Relaxed structures from a DFT study of interstitial Pt in InAl3P4 (P-43m)

They can include metastable forms and reference structures, such as a clean host or a free molecule. Learned potentials proposed many of the starting structures, and made any amorphous part.

A periodic cell (Al36In12P48Pt, charge +2), relaxed in r2SCAN:
97
Lattice="5.5794 11.1589 5.5794 5.5794 5.5794 -11.1589 -5.5794 11.1589 -5.5794" pbc="T T T"
P 0.947 18.212 -15.313
P 1.43 15.258 -12.587
P 4.149 18.274 -12.581
P 4.12 23.789 -12.588
Al 2.796 13.915 -11.164
In -0.001 16.763 -11.151
In 5.58 11.167 -11.126
Al 2.757 19.569 -11.104
In 5.569 22.326 -11.138
P 4.045 9.76 -9.717
P 1.451 12.602 -9.731
P 7.038 12.616 -9.682
P -1.447 15.279 -9.717
P 4.106 15.28 -9.721
P 1.452 18.191 -9.683
P 7.017 18.198 -9.715
P 4.116 20.877 -9.682
P 7.04 23.759 -9.684
Al 0.004 8.377 -8.358
Al 0.027 13.945 -8.427
Al 5.574 13.953 -8.364
Al 2.796 16.735 -8.37
Al 8.334 16.72 -8.388
Al 5.561 19.52 -8.367
Al 2.775 22.314 -8.351
Al 8.369 22.293 -8.359
Al 5.578 25.083 -8.374
Al 5.376 8.489 -8.259
Al 2.743 11.183 -8.345
Al 8.344 11.195 -8.31
Al -0.001 19.519 -8.348
P -1.396 12.576 -7.118
P 1.475 15.241 -7.052
P 9.651 18.209 -7.078
P 4.055 7.022 -6.981
P 1.441 9.711 -7.007
P 6.991 9.717 -7.007
P 4.112 12.624 -7.041
P 7.022 15.279 -7.028
P 4.113 18.185 -7.037
P 7.023 20.844 -7.042
P 1.445 20.853 -7.02
P 4.115 23.773 -7.038
Al -2.605 14.053 -5.799
In 0.07 16.746 -5.651
Al 2.816 13.946 -5.566
Al 8.34 13.94 -5.566
In 5.577 16.744 -5.577
Al 2.781 19.51 -5.584
Al 8.338 19.52 -5.574
In 5.566 22.302 -5.597
Al 2.759 8.383 -5.539
In -0.001 11.178 -5.55
In 5.55 11.187 -5.547
P 1.466 6.997 -4.119
P -1.391 9.62 -4.143
P 4.13 9.688 -4.104
P 1.493 12.601 -4.111
P 7.024 12.615 -4.1
P 4.134 15.285 -4.12
P 9.68 15.267 -4.103
P 1.451 18.162 -4.11
P 7.026 18.195 -4.112
P 4.125 20.836 -4.139
P -1.403 15.292 -4.006
Pt -2.678 13.257 -3.483
Al 2.802 5.56 -2.806
Al 0.03 8.299 -2.779
Al 2.818 11.143 -2.773
Al 5.573 13.948 -2.778
Al 2.821 16.735 -2.78
Al 8.343 16.739 -2.784
Al -0.011 19.504 -2.799
Al 2.793 22.294 -2.831
Al -2.625 10.931 -2.673
Al 0.167 13.971 -2.735
P 1.436 4.133 -1.455
P -1.451 7.011 -1.454
P 1.479 9.663 -1.474
P 7.029 15.277 -1.452
P 4.135 18.198 -1.455
P 1.491 20.817 -1.486
P 4.105 7.009 -1.439
P 4.125 12.612 -1.444
P 1.518 15.323 -1.388
Al 2.798 8.357 0.026
In 0.068 11.083 0.012
In 5.577 11.156 0.006
Al 2.822 13.941 0.029
Al 8.37 13.947 -0.007
In 5.574 16.725 -0.001
Al 2.787 19.484 0.009
P 4.126 9.7 1.462
P 7.047 12.608 1.453
P 4.141 15.275 1.476
Al 5.588 13.924 2.778
In 5.447 11.007 5.4

A periodic cell (Al36In12P48Pt, charge -1, atomic moments summing to 0.4 μB), relaxed in r2SCAN:
97
Lattice="5.5794 11.1589 5.5794 5.5794 5.5794 -11.1589 -5.5794 11.1589 -5.5794" pbc="T T T"
P 1.458 18.186 -15.277
Al 2.792 11.17 -13.881
Al 0.005 13.954 -13.932
Al 2.784 16.732 -13.927
P 4.12 12.641 -12.587
P 1.45 15.286 -12.59
P 4.099 18.194 -12.609
Al 2.8 8.374 -11.149
Al -2.741 13.955 -11.138
Al 2.79 13.961 -11.131
In -0.001 16.755 -11.143
Al 2.799 19.538 -11.143
In 5.571 22.374 -11.109
P 4.143 9.706 -9.705
P 1.457 12.609 -9.693
P -1.44 15.294 -9.68
P 4.131 15.291 -9.689
P 7.003 18.149 -9.662
P 1.466 18.205 -9.684
P 4.134 20.869 -9.687
P 7.065 23.797 -9.668
Al 2.849 5.589 -8.36
Al 0.025 8.428 -8.358
Al 5.601 8.38 -8.363
Al -2.781 11.165 -8.356
Al 2.807 11.153 -8.37
Al 0.002 13.948 -8.361
Al 5.59 13.958 -8.355
Al 2.794 16.738 -8.353
Al 8.378 16.718 -8.357
Al 5.573 19.529 -8.356
Al 2.798 22.298 -8.355
P 4.125 12.614 -7.055
P 4.146 7.06 -7.034
P 1.476 9.731 -7.017
P 7.045 9.711 -7.024
P -1.448 12.616 -7.021
P 1.448 15.281 -7.039
P 7.045 15.291 -7.021
P 4.121 18.207 -7.03
P 9.695 18.19 -7.028
P 1.455 20.862 -7.03
P 7.024 20.858 -7.014
P 4.127 23.771 -7.038
Al 2.75 8.321 -5.569
Al -2.785 8.427 -5.551
In 5.553 11.149 -5.579
Al -2.787 13.947 -5.571
Al 8.378 13.949 -5.584
Al 2.801 13.953 -5.598
In -0.02 16.733 -5.596
In 5.623 16.792 -5.58
Al 2.796 19.542 -5.589
In 5.572 22.32 -5.577
In 0.028 11.184 -5.545
P 1.357 6.941 -4.217
P 7.076 12.569 -4.154
P 4.167 15.29 -4.246
P 1.42 18.233 -4.16
P -1.444 9.73 -4.1
P 4.107 9.664 -4.145
P 1.486 12.641 -4.087
P -1.465 15.283 -4.129
P 9.719 15.277 -4.129
P 7.065 18.218 -4.088
P 4.119 20.874 -4.122
Al 2.745 5.596 -2.83
Al 0.005 8.323 -2.825
Al 5.57 8.371 -2.784
Al 2.793 11.111 -2.785
Al 5.714 13.93 -2.803
Al -0.025 13.955 -2.774
Al -2.781 16.738 -2.781
Al 2.778 16.896 -2.791
Al -0.011 19.541 -2.782
Al 0.017 2.796 -2.732
Pt 3.685 14.875 -1.881
P 4.097 7.033 -1.477
P 1.432 9.666 -1.47
P 4.134 12.493 -1.451
P 7.165 15.276 -1.462
P -1.456 18.209 -1.457
P 4.117 18.349 -1.459
P 1.452 20.874 -1.457
P 1.476 4.136 -1.433
P 1.325 15.296 -1.412
In 5.392 16.562 -0.182
In 0.01 5.596 0.003
Al 2.791 8.373 -0.004
In -0.005 11.148 -0.024
In 5.616 11.162 0.04
Al 2.774 13.938 0.146
P 1.47 7.046 1.47
P 4.125 9.704 1.458
P 7.056 12.643 1.482
P 4.116 15.28 1.597
In 5.575 11.159 5.576

A periodic cell (Al36In12P48Pt, charge +1, atomic moments summing to 0.6 μB), relaxed in r2SCAN:
97
Lattice="5.5794 11.1589 5.5794 5.5794 5.5794 -11.1589 -5.5794 11.1589 -5.5794" pbc="T T T"
P 1.073 18.201 -15.346
P 1.427 15.273 -12.59
P 4.121 23.802 -12.595
P 4.188 18.247 -12.514
Al 2.795 13.938 -11.161
In -0.011 16.776 -11.154
In 5.571 11.176 -11.129
Al 2.776 19.562 -11.104
In 5.575 22.332 -11.149
P 4.064 9.752 -9.71
P 1.457 12.616 -9.725
P 7.034 12.631 -9.69
P -1.451 15.291 -9.712
P 4.129 15.283 -9.719
P 1.449 18.202 -9.684
P 4.126 20.889 -9.683
P 7.045 23.774 -9.69
Al 0.012 8.381 -8.363
Al 2.755 11.183 -8.355
Al 0.023 13.956 -8.421
Al 5.572 13.952 -8.358
Al 2.804 16.742 -8.384
Al 8.356 16.735 -8.378
Al 5.57 19.524 -8.372
Al 2.782 22.324 -8.354
Al 5.576 25.098 -8.377
Al 5.438 8.441 -8.316
Al 8.361 11.203 -8.337
P -1.418 12.603 -7.113
P 1.484 15.258 -7.066
P 9.674 18.209 -7.06
P 4.066 7.045 -7.001
P 1.438 9.728 -7.015
P 7.025 9.704 -7.032
P 4.116 12.618 -7.035
P 7.028 15.289 -7.034
P 4.118 18.193 -7.042
P 1.452 20.864 -7.025
P 7.03 20.853 -7.047
P 4.119 23.783 -7.037
Al -2.675 14.035 -5.754
In 0.089 16.767 -5.662
Al 2.793 2.796 -5.583
Al 2.758 8.388 -5.558
In -0.017 11.19 -5.556
In 5.57 11.169 -5.571
Al 8.341 13.946 -5.567
Al 2.807 13.95 -5.575
In 5.582 16.75 -5.58
Al 2.797 19.529 -5.586
Al 8.351 19.53 -5.576
In 5.58 22.317 -5.597
P 1.465 7.018 -4.123
P -1.408 9.633 -4.136
P 4.123 9.704 -4.123
P 1.48 12.617 -4.118
P 7.026 12.61 -4.113
P 4.134 15.286 -4.129
P 9.681 15.27 -4.116
P -1.381 15.373 -4.073
P 1.472 18.187 -4.123
P 7.037 18.199 -4.117
P 4.14 20.853 -4.139
Pt -2.525 13.287 -3.439
Al 2.795 5.575 -2.804
Al 0.027 8.318 -2.781
Al 5.575 8.381 -2.782
Al 2.808 11.157 -2.787
Al 5.579 13.949 -2.789
Al 0.108 13.974 -2.755
Al 2.816 16.738 -2.791
Al 8.355 16.74 -2.784
Al -0.004 19.511 -2.811
Al 2.799 22.305 -2.83
Al -2.668 10.978 -2.694
P 1.429 4.148 -1.464
P -1.459 7.031 -1.457
P 4.12 7.024 -1.461
P 1.488 9.669 -1.474
P 4.121 12.622 -1.458
P 7.032 15.277 -1.457
P 4.136 18.2 -1.468
P 1.491 20.822 -1.495
P 1.499 15.319 -1.416
Al 2.809 8.355 0.012
In 0.09 11.086 0.023
In 5.579 11.169 -0.004
Al 2.811 13.95 0.013
In 5.583 16.738 -0.008
Al 2.797 19.494 -0.002
P 4.128 9.711 1.452
P 1.458 12.622 1.453
P 7.045 12.618 1.452
P 4.14 15.285 1.459
Al 5.582 13.936 2.777
Al 2.795 16.725 2.792
In 5.485 11.025 5.432

A periodic cell (Al18In6P24Pt, charge +2), relaxed in r2SCAN with forces of up to 0.22 eV/Å left:
49
Lattice="-5.5794 -5.5794 5.5794 -5.5794 5.5794 5.5794 -5.5794 0 -11.1589" pbc="T T T"
P -9.708 -1.448 -7.027
P -7.031 1.438 -7.038
Al -8.449 2.714 -5.68
Al -8.41 -2.775 -5.557
In -11.144 -0.006 -5.567
In -5.617 -0.018 -5.553
P -9.777 -4.09 -4.13
P -7.04 -1.486 -4.121
P -9.702 1.464 -4.098
Al -11.212 -2.771 -2.8
Al -2.794 -0.062 -2.757
Al -8.348 -0.024 -2.827
Al -11.193 2.822 -2.824
Al -5.64 -2.778 -2.712
Al -5.398 2.575 -2.631
P -9.668 -1.489 -1.503
P -12.695 1.508 -1.505
P -7.106 -4.103 -1.384
P -4.149 -1.471 -1.424
P -7.049 1.412 -1.441
P -9.759 4.08 -1.407
In -11.023 0.175 -0.329
In -5.569 -0.02 0.043
In -0.031 -0.004 0.003
Al -8.37 2.756 -0.017
Al -8.405 -2.754 0.077
P -12.959 -1.357 1.448
P -1.486 -1.445 1.445
P -9.671 -4.207 1.462
P -7.033 -1.447 1.498
P -4.127 1.465 1.459
P -7.074 4.055 1.488
P -9.735 1.412 1.59
Pt -11.019 -0.673 2.192
Al -5.582 -2.786 2.818
Al -2.797 -0.006 2.789
Al -5.576 2.776 2.8
Al -8.239 0.013 2.867
Al -14.125 0.106 2.902
P -7.048 -4.14 4.109
P -9.701 -1.368 4.201
P -7.001 1.491 4.185
Al -8.316 -2.84 5.607
Al -8.399 2.784 5.603
In -11.249 0.019 5.667
P -7.054 -1.421 7.033
P -9.74 1.464 7.051
Al -8.413 0.001 8.343
P -9.727 -1.433 9.692

A periodic cell (Al18In6P24Pt, charge +2), relaxed in r2SCAN:
49
Lattice="-5.5794 -5.5794 5.5794 -5.5794 5.5794 5.5794 -5.5794 0 -11.1589" pbc="T T T"
Al -8.143 -0.014 -8.402
P -6.801 1.464 -7.05
P -9.685 -1.265 -7.017
Pt -9.652 1.443 -6.965
P -9.694 4.007 -7.006
Al -8.301 -2.706 -5.599
In -5.447 -0.039 -5.566
Al -8.079 2.862 -5.544
P -9.626 1.478 -4.305
P -9.615 -4.111 -4.196
P -6.965 -1.434 -4.143
P -12.624 -1.505 -4.01
Al -8.303 0.002 -2.857
Al -11.121 2.788 -2.874
Al -10.995 -2.771 -2.812
Al -13.964 -0.006 -2.766
Al -5.587 -2.764 -2.749
Al -2.824 0.055 -2.716
Al -5.551 2.789 -2.734
P -9.638 -1.391 -1.48
P -12.604 1.488 -1.509
P -9.658 4.103 -1.529
P -7.04 -4.096 -1.421
P -4.192 -1.377 -1.384
P -7.055 1.486 -1.448
In -11.121 0.068 -0.051
Al -8.371 -2.76 0.018
In -16.721 -0.004 0.016
Al -8.393 2.804 0.004
In -5.691 0.008 0.08
P -9.686 -4.091 1.486
P -12.485 -1.375 1.497
P -7.119 -1.424 1.529
P -9.735 1.499 1.465
P -7.123 4.173 1.491
P -4.18 1.462 1.633
Al -13.9 0.033 2.782
Al -8.527 -0.023 2.817
Al -5.654 -2.698 2.863
Al -5.847 2.784 2.864
P -7.054 -4.089 4.219
P -9.748 -1.473 4.245
P -7.33 1.473 4.183
In -11.209 0.03 5.648
In -5.904 0 5.618
Al -8.397 -2.78 5.695
Al -8.544 2.831 5.662
P -7.013 4.085 6.977
P -9.79 1.478 7.161

A periodic cell (Al18In6P24Pt), relaxed in r2SCAN with forces of up to 0.14 eV/Å left:
49
Lattice="-5.5794 -5.5794 5.5794 -5.5794 5.5794 5.5794 -5.5794 0 -11.1589" pbc="T T T"
P -7.044 1.458 -7.041
Al -8.402 -2.793 -5.577
In -5.619 -0.022 -5.594
Al -8.389 2.781 -5.59
P -9.703 -4.165 -4.107
P -7.064 -1.469 -4.124
P -9.716 1.457 -4.115
Al -2.87 -0.095 -2.851
Al -11.173 -2.798 -2.805
Al -8.389 -0.017 -2.794
Al -11.194 2.778 -2.787
Al -5.6 2.762 -2.795
P -7.074 -4.144 -1.458
P -9.716 -1.47 -1.465
P -4.176 -1.502 -1.458
P -7.057 1.435 -1.466
P -9.735 4.093 -1.451
P -12.636 1.455 -1.438
Al -8.397 -2.805 -0.002
In -11.182 -0.027 -0.014
In -5.604 -0.019 -0.007
Al -8.398 2.753 -0.012
P -9.737 -4.147 1.439
P -12.628 -1.484 1.447
P -7.072 -1.462 1.447
P -9.738 1.437 1.447
P -4.156 1.465 1.426
P -7.055 4.083 1.423
P -1.497 -1.463 1.469
Al -5.632 -2.8 2.779
Al -13.959 -0.056 2.804
Al -8.407 -0.011 2.773
Al -2.8 0.061 2.755
Al -11.205 2.756 2.782
Al -5.601 2.779 2.779
P -7.148 -4.225 4.055
P -9.735 -1.46 4.106
P -4.066 -1.449 4.061
P -7.083 1.465 4.104
P -4.137 4.11 4.105
Pt -5.801 -2.656 5.374
Al -8.403 -2.781 5.555
In -11.188 -0.012 5.568
In -5.611 0.07 5.57
Al -8.402 2.781 5.584
In -5.613 5.528 5.565
P -9.752 1.456 7.025
P -7.114 -1.444 7.114
Al -8.421 0.059 8.389

A periodic cell (Al18In6P24Pt), relaxed in r2SCAN with forces of up to 0.12 eV/Å left:
49
Lattice="-5.5794 -5.5794 5.5794 -5.5794 5.5794 5.5794 -5.5794 0 -11.1589" pbc="T T T"
P -7.032 -1.455 -9.694
Al -8.363 0.009 -8.371
P -7.026 1.455 -7.03
Al -8.362 -2.786 -5.584
In -5.583 0 -5.562
Al -8.365 2.806 -5.595
In -11.107 -0.009 -5.541
P -9.673 -4.141 -4.13
P -7.05 -1.447 -4.114
P -9.686 1.484 -4.112
P -12.559 -1.535 -4.024
Al -5.599 -2.772 -2.773
Al -13.952 0.039 -2.776
Al -8.371 0.011 -2.777
Al -2.81 0.006 -2.761
Al -11.154 2.804 -2.783
Al -5.633 2.768 -2.788
Al -11.076 -2.832 -2.743
P -15.276 -1.425 -1.452
P -12.607 1.465 -1.46
P -7.064 -4.1 -1.445
P -4.138 -1.455 -1.437
P -9.688 -1.437 -1.426
P -7.052 1.45 -1.418
P -9.702 4.131 -1.438
Al -8.378 -2.776 0.036
In -11.167 0.012 0.009
In -5.579 -0.002 0.03
In -0.011 0.01 0.01
Al -8.382 2.797 0.026
P -9.714 -4.119 1.477
P -12.624 -1.45 1.453
P -7.071 -1.421 1.483
P -9.732 1.476 1.474
P -4.128 1.466 1.468
P -7.05 4.122 1.492
Al -13.944 -0.005 2.803
Al -8.403 0.03 2.814
Al -5.548 2.814 2.792
Al -5.671 -2.738 2.859
P -9.751 -1.467 4.099
P -4.12 -1.453 4.121
P -7.015 1.483 4.11
P -7.073 -4.113 4.163
Al -8.382 -2.756 5.615
In -11.225 0.022 5.608
Al -8.379 2.791 5.596
Pt -8.37 -0.014 5.811
P -9.781 1.562 7.099

A periodic cell (Al18In6P24Pt, charge -1, atomic moments summing to 0.4 μB), relaxed in r2SCAN with forces of up to 0.19 eV/Å left:
49
Lattice="-5.5794 -5.5794 5.5794 -5.5794 5.5794 5.5794 -5.5794 0 -11.1589" pbc="T T T"
P -7.057 -1.478 -9.675
Al -8.351 -0.02 -8.331
P -9.684 -1.484 -7.024
P -7.006 1.417 -7
P -9.691 4.062 -6.962
In -11.157 -0.035 -5.574
Al -8.361 -2.818 -5.549
In -5.556 -0.032 -5.532
Al -8.358 2.724 -5.54
P -9.708 -4.18 -4.122
P -12.55 -1.514 -4.082
P -7.037 -1.474 -4.082
P -9.71 1.412 -4.09
Al -8.366 -0.02 -2.758
Al -2.724 0.082 -2.816
Al -11.188 2.746 -2.772
Al -5.551 2.776 -2.769
Al -11.108 -2.836 -2.746
Al -5.592 -2.787 -2.692
Al -13.862 -0.129 -2.679
P -4.032 -1.369 -1.512
P -9.666 -1.477 -1.417
P -12.588 1.401 -1.392
P -7.042 1.471 -1.44
P -9.736 4.067 -1.436
Al -8.283 -2.793 0.02
Pt -5.603 -2.669 -0.016
In -5.567 0.08 0.028
Al -8.376 2.783 0.043
In -11.113 -0.028 0.059
P -9.674 -4.105 1.446
P -12.599 -1.509 1.457
P -9.724 1.487 1.515
P -4.097 1.467 1.506
P -7.024 4.11 1.485
P -7.104 -1.364 1.567
Al -5.542 -2.797 2.723
Al -14.001 -0.111 2.753
Al -5.586 2.776 2.838
Al -8.412 0.083 2.885
P -6.988 -4.091 4.126
P -12.68 1.33 4.08
P -9.687 -1.474 4.16
P -7.049 1.478 4.204
Al -8.338 -2.8 5.605
In -11.135 -0.022 5.616
Al -8.461 2.78 5.633
In -5.606 5.545 5.583
P -9.595 1.314 7.163

A periodic cell (Al18In6P24Pt), relaxed in r2SCAN:
49
Lattice="-5.5794 -5.5794 5.5794 -5.5794 5.5794 5.5794 -5.5794 0 -11.1589" pbc="T T T"
P -7.029 1.482 -7.067
P -9.681 4.104 -7.042
Al -8.4 -2.681 -5.685
In -5.555 0.049 -5.627
Al -8.367 2.758 -5.585
P -9.991 -3.858 -4.408
P -7.044 -1.352 -4.132
P -9.721 1.465 -4.131
Pt -8.012 -3.608 -3.26
Al -5.559 -2.758 -2.785
Al -11.225 -2.686 -2.811
Al -8.386 0.049 -2.767
Al -2.774 0.017 -2.784
Al -5.553 2.729 -2.779
Al -11.182 2.774 -2.805
P -4.11 -1.427 -1.454
P -12.631 1.483 -1.459
P -9.719 -1.421 -1.438
P -7.033 1.463 -1.422
P -9.738 4.06 -1.41
P -6.904 -4.077 -1.247
Al -8.379 -2.749 0.047
In -11.2 0.044 0.04
In -5.578 -0.005 0.009
Al -8.366 2.767 0.041
P -12.557 -1.558 1.442
P -4.134 1.498 1.425
P -9.686 -4.14 1.457
P -1.475 -1.458 1.466
P -7.055 -1.411 1.487
P -9.705 1.465 1.485
P -7.038 4.117 1.475
Al -2.787 0.066 2.734
Al -5.602 -2.757 2.8
Al -8.367 0.039 2.815
Al -5.582 2.788 2.799
Al -13.793 -0.258 2.951
P -4.132 -1.351 4.036
P -7.03 -4.123 4.127
P -9.681 -1.475 4.096
P -7.042 1.482 4.149
In -5.599 5.494 5.544
Al -8.356 -2.776 5.57
In -11.064 -0.098 5.641
In -5.59 -0.001 5.577
Al -8.389 2.804 5.59
P -7.111 -1.375 7.036
P -9.731 1.488 7.057
Al -8.405 0.055 8.387

A periodic cell (Al18In6P24Pt, charge +2), relaxed in HSE06:
49
Lattice="-5.5794 -5.5794 5.5794 -5.5794 5.5794 5.5794 -5.5794 0 -11.1589" pbc="T T T"
P -7.037 -1.464 -9.643
P -7.101 1.412 -6.95
Al -8.193 -2.65 -5.769
In -5.51 0.017 -5.609
In -11.163 0.008 -5.537
Al -8.387 2.773 -5.514
P -10.205 -4.1 -4.1
P -9.689 1.431 -4.093
P -6.979 -1.439 -3.985
Pt -8.263 -3.475 -3.437
Al -2.74 0.011 -2.768
Al -5.545 2.734 -2.754
Al -11.12 2.774 -2.806
Al -8.382 0.035 -2.704
Al -11.361 -2.658 -2.626
P -15.223 -1.477 -1.462
P -12.562 1.441 -1.491
P -6.976 -3.996 -1.405
P -9.736 -1.429 -1.393
P -4.029 -1.395 -1.378
P -7.012 1.453 -1.408
P -9.687 4.068 -1.407
In -5.567 -0.004 0.036
Al -8.397 -2.745 0.075
In -11.167 0.051 0.078
Al -8.323 2.765 0.057
P -9.681 -4.163 1.493
P -12.543 -1.527 1.469
P -7.032 -1.435 1.488
P -9.662 1.458 1.502
P -4.119 1.465 1.467
P -7.014 4.134 1.475
Al -5.586 -2.773 2.794
Al -8.328 0.018 2.828
Al -2.814 0.018 2.79
Al -5.556 2.784 2.804
Al -10.968 2.841 2.869
Al -13.746 -0.215 2.953
P -7.035 -4.081 4.133
P -9.668 -1.474 4.1
P -4.148 -1.426 4.133
P -7.003 1.468 4.155
In -5.691 5.421 5.437
Al -8.381 -2.783 5.608
In -11.083 -0.082 5.6
Al -8.329 2.786 5.609
P -9.734 1.5 7.019
P -7.1 -1.401 7.053
Al -8.413 0.057 8.359

A periodic cell (Al18In6P24Pt, charge +1, net moment 1 μB), relaxed in HSE06:
49
Lattice="-5.5794 -5.5794 5.5794 -5.5794 5.5794 5.5794 -5.5794 0 -11.1589" pbc="T T T"
P -7.051 -1.465 -9.659
P -7.085 1.443 -6.981
Al -8.263 -2.689 -5.714
In -5.508 0.047 -5.623
In -11.165 0.004 -5.534
Al -8.384 2.773 -5.527
P -10.075 -4.118 -4.15
P -6.957 -1.36 -4.051
P -9.698 1.444 -4.092
Pt -8.107 -3.438 -3.388
Al -2.768 0.012 -2.767
Al -5.557 2.748 -2.757
Al -11.143 2.783 -2.8
Al -11.292 -2.714 -2.703
Al -8.369 0.037 -2.726
P -15.24 -1.486 -1.463
P -12.576 1.449 -1.475
P -9.719 -1.441 -1.418
P -4.07 -1.417 -1.396
P -7.021 1.463 -1.404
P -9.696 4.079 -1.415
P -6.947 -4.062 -1.323
In -5.572 -0.003 0.033
Al -8.376 -2.749 0.068
In -11.164 0.033 0.061
Al -8.342 2.776 0.057
P -9.682 -4.135 1.486
P -12.564 -1.517 1.471
P -7.032 -1.429 1.499
P -9.681 1.461 1.501
P -4.124 1.465 1.47
P -7.025 4.127 1.491
Al -5.591 -2.778 2.809
Al -8.344 0.021 2.83
Al -2.806 0.018 2.795
Al -5.573 2.774 2.812
Al -13.807 -0.169 2.919
Al -11.05 2.827 2.852
P -7.041 -4.104 4.134
P -9.668 -1.48 4.114
P -4.146 -1.423 4.134
P -7.022 1.464 4.168
In -5.665 5.443 5.47
Al -8.367 -2.791 5.608
In -11.077 -0.089 5.626
Al -8.361 2.784 5.617
P -7.088 -1.411 7.057
P -9.728 1.478 7.052
Al -8.396 0.042 8.378

A periodic cell (Al18In6P24Pt), relaxed in HSE06:
49
Lattice="-5.5794 -5.5794 5.5794 -5.5794 5.5794 5.5794 -5.5794 0 -11.1589" pbc="T T T"
Al -8.362 -0.074 -8.307
P -9.706 -1.512 -7.004
P -7.044 1.419 -7.026
Al -8.366 -2.826 -5.567
In -5.574 -0.024 -5.58
Al -8.38 2.755 -5.588
In -11.122 5.543 -5.546
P -9.739 1.415 -4.163
P -9.704 -4.134 -4.108
P -12.619 -1.484 -4.112
P -7.05 -1.471 -4.134
P -12.609 4.11 -4.109
Al -11.187 -2.822 -2.784
Al -5.61 -2.779 -2.788
Al -8.432 -0.052 -2.823
Al -13.915 -0.011 -2.781
Al -2.795 -0.05 -2.815
Al -5.658 2.706 -2.788
Al -11.157 2.752 -2.804
P -7.063 -4.145 -1.505
P -9.734 -1.498 -1.475
P -4.134 -1.465 -1.47
P -15.255 -1.449 -1.459
P -7.125 1.384 -1.485
P -9.719 4.114 -1.488
P -12.599 1.439 -1.441
In -5.496 0.111 -0.066
Al -8.381 -2.815 -0.048
In -11.162 -0.051 -0.005
Al -8.373 2.806 -0.049
P -6.908 -1.495 1.255
P -12.626 -1.495 1.443
P -9.757 1.511 1.389
P -7.034 4.125 1.416
P -9.701 -4.14 1.452
P -4.112 1.383 1.57
Al -8.232 0.253 2.614
Al -5.549 -2.82 2.785
Al -13.954 -0.037 2.762
Al -5.554 2.845 2.774
Pt -7.999 -1.968 3.279
P -7.039 -4.22 4.131
P -6.994 1.555 4.128
P -9.998 -1.726 4.401
In -5.635 -0.044 5.531
In -11.177 0.09 5.596
Al -8.375 2.82 5.585
Al -8.392 -2.884 5.69
P -9.658 1.446 7.043

A periodic cell (Al18In6P24Pt, charge -1, net moment 1 μB), relaxed in HSE06:
49
Lattice="-5.5794 -5.5794 5.5794 -5.5794 5.5794 5.5794 -5.5794 0 -11.1589" pbc="T T T"
Al -8.344 -0.014 -8.346
P -9.6 -1.499 -7.032
P -7.034 1.438 -7.016
P -9.684 4.109 -7.04
Al -8.33 -2.81 -5.552
In -5.574 -0.018 -5.577
Al -8.425 2.722 -5.576
In -11.134 5.528 -5.561
P -9.825 1.339 -4.241
P -9.71 -4.129 -4.124
P -7.041 -1.45 -4.11
P -12.605 4.118 -4.092
P -12.627 -1.492 -4.013
Al -11.151 -2.816 -2.751
Al -5.621 -2.806 -2.789
Al -2.799 -0.063 -2.8
Al -13.93 -0.006 -2.752
Al -8.444 0.003 -2.844
Al -11.144 2.726 -2.832
Al -5.633 2.757 -2.817
P -7.073 -4.159 -1.49
P -9.701 -1.476 -1.464
P -4.165 -1.476 -1.476
P -7.092 1.423 -1.506
P -9.731 4.107 -1.491
P -12.598 1.45 -1.443
In -5.578 0.035 -0.054
Al -8.394 2.772 -0.057
Al -8.377 -2.818 -0.029
In -11.178 -0.051 -0.017
P -7 -1.478 1.317
P -12.656 -1.498 1.416
P -9.764 1.474 1.402
P -7.073 4.101 1.398
P -9.699 -4.142 1.458
P -4.171 1.411 1.511
Al -5.455 -2.824 2.755
Al -13.965 -0.032 2.755
Al -8.403 0.136 2.766
Al -5.597 2.853 2.777
Pt -7.509 -1.893 3.665
P -7.03 -4.269 4.119
P -9.859 -1.479 4.133
P -7.057 1.581 4.106
In -5.782 -0.199 5.384
In -11.194 0.028 5.593
Al -8.367 2.858 5.579
Al -8.415 -2.817 5.709
P -9.639 1.416 6.995

A periodic cell (Al18In6P24Pt, charge -2), relaxed in HSE06 with forces of up to 0.11 eV/Å left:
49
Lattice="-5.5794 -5.5794 5.5794 -5.5794 5.5794 5.5794 -5.5794 0 -11.1589" pbc="T T T"
P -7.048 -1.482 -9.652
Al -8.352 -0.06 -8.297
P -7.027 1.425 -7.011
Al -8.377 -2.826 -5.576
In -5.591 -0.07 -5.579
Al -8.384 2.762 -5.594
In -11.168 5.504 -5.563
P -9.754 1.418 -4.171
P -9.715 -4.163 -4.138
P -12.579 -1.507 -4.133
P -7.083 -1.484 -4.119
P -4.151 1.372 -4.113
Al -11.157 -2.827 -2.785
Al -13.86 -0.058 -2.776
Al -8.454 -0.052 -2.832
Al -5.616 2.704 -2.784
Al -11.154 2.762 -2.789
Al -5.597 -2.72 -2.715
Al -2.853 -0.102 -2.746
P -7.144 1.418 -1.567
P -15.25 -1.453 -1.463
P -9.699 4.111 -1.491
P -9.71 -1.519 -1.439
P -12.581 1.426 -1.432
P -4.291 -1.321 -1.314
Al -8.388 -2.988 -0.074
In -11.115 -0.023 0.038
Al -8.36 2.761 -0.02
In -5.916 0.323 0.328
P -6.737 -1.935 1.131
P -12.599 -1.517 1.416
P -9.8 1.589 1.435
P -7.048 4.119 1.448
P -4.026 1.42 1.564
Al -7.866 0.562 2.319
Al -13.951 -0.076 2.71
Al -5.55 -2.95 2.812
Al -5.564 2.784 2.77
Pt -8.011 -1.704 3.042
P -12.625 1.355 4.011
P -7.075 -4.225 4.146
P -4.145 -1.523 4.133
P -7.02 1.654 4.231
P -9.927 -1.671 4.336
In -5.653 -0.022 5.497
Al -8.387 -2.851 5.613
In -11.177 0.071 5.624
Al -8.473 2.885 5.604
P -9.595 1.377 7.072
